Computed values

crystal & symmetry & system & functional & calculated largest gap near E_F [eV] & calculated occupied-unoccupied gap [eV] & measured \\
\hline
Mg2O4Si & Cmc21 & germanium replacing magnesium (Ge_Mg) (6-fold site), site fraction 1/20 & HSE06 & 4.471 & 4.471 & undoped Mg2O4Si (forsterite, Pnma): band gap 8.8 eV (298 K, approximate value) \\